DFT results

rev-vdW-DF2 predicts that CCCHCHCC* dissociation into CCHCHCC* and C* on Mo(321) has a breaking C–C bond length in the transition state of 2.05 Å, a ν‡ (magnitude of the imaginary frequency, fixed slab) of 298 cm^-1, a q_Bader(ads) at the TS of -3.22 e and a ΔZPE‡ (forward) of -0.06 eV. rev-vdW-DF2 predicts that the reaction chain-C6* → CCCCC* + C* on Ru(0001) (chain-C6: a chain of bare carbon atoms) has a breaking C–C bond length in the transition state of 2.00 Å, a ν‡ (magnitude of the imaginary frequency, fixed slab) of 426 cm^-1, a q_Bader(ads) at the TS of -1.71 e and a ΔZPE‡ (forward) of -0.05 eV.